Simulation summary

1. ferrous sulfide (space group P4/nmm, no. 129), nanosheet, number of layers: 4: PBE+D3(BJ) (remark: doubtful) work function 4.82 eV
2. Sn2SeTe (space group C2/m), (100) surface, 21.3 Å film: DFT (LDA) work function 4.20 eV